Calculated properties

| Crystal | Symmetry | Method | Remark | Incompressibility [GPa] |
|---|---|---|---|---|
| Au3TlTiS4 | P-43m | DFT (PBEsol) | - | 56 |
| V4C3 | Cmmm | DFT (PBEsol) | - | 261 |
| As1 Hf4 O2 Te1 | P-6m2 | SevenNet-l3i5 (machine-learned potential) | doubtful: it relaxed to a cell whose proportions differ from the given one's by over 8% | 154 |
| WTlOI3Br | Cm | rVV10 | - | 31 |
| ordered Cd0.5Zn0.5Se0.5Te0.5 | R3m | PET-OMAD-S (machine-learned potential) | - | 50 |
| Au1 Co1 Hf1 Zn1 | F-43m | PET-OMat-S (machine-learned potential) | not the ground state | 142 |
| In3GaSbAs3 | Amm2 | HSE06 hybrid DFT | - | 56 |
| Ta4CP2N | P-3m1 | DFT (PBEsol) | - | 249 |
| Ta3Nb3CN2 | P3m1 | DFT (PBEsol) | - | 264 |
| Ba2 N1 P1 Sr1 | P4/mmm | PET-MAD-S 1.6+D3(BJ) (machine-learned potential) | - | 50 |
| ordered Mn2FeGe0.5Si0.5 | P-4m2 | PET-OMat-S (machine-learned potential) | - | 221 |
| Pb1 S4 Sr3 | Pm-3m | PET-OMAD-S (machine-learned potential) | - | 52 |
| Al2 Pt1 Rh1 | P4/mmm | MACE-MPA-0 (machine-learned potential) | - | 201 |
| Ag1 Al1 Sr2 | Amm2 | DFT (PBEsol) | - | 29 |
| C6 Hf1 Ta2 W3 | P4mm | PET-MAD-S 1.6 (machine-learned potential) | - | 296 |
| Cl2 Se2 Zr1 | P-1 | PET-OMAD-S+D3(BJ) (machine-learned potential) | - | 32 |
| Ga1 Mg1 Sr1 Zn2 | Imm2 | PET-OMAD-S (machine-learned potential) | - | 46 |
| Cs2PdH3Cl | Amm2 | LC-ωPBE | - | 8 |
| PtCd2In | P4/mmm | DFT (PBEsol) | - | 109 |
| In1 S1 Se1 Y1 | R3m | DFT (PBEsol) | - | 38 |
| YNbO4 | Cmcm | MACE-MPA-0 (machine-learned potential) | - | 47 |
| Mo1 Ta1 W2 Zr2 | Amm2 | PET-OMAD-S (machine-learned potential) | - | 172 |
| ordered Ta0.8Nb0.2W | P4/mmm | DFT (PBEsol) | - | 261 |
| Ta1 Ti1 W2 | Pmmm | HSE06 hybrid DFT | - | 236 |